Computed values

We ran GFN1-xTB (tight binding) on Ga2AlBAs4 in Pm, no. 6 (+1.5% strain along the [100] axis, no transverse cell relaxation) and found that its strain energy is 1.664 meV per atom and its uniaxial stress (tension positive) is 1.700 GPa.

When K2TaNbO6 in P4/mmm, no. 123 (ε_biax = +2% in the (001) plane, all other strains zero) is calculated with DFT-PBE, the strain energy is 14.28 meV per atom and the average in-plane stress (tensile positive) is 8.311 GPa.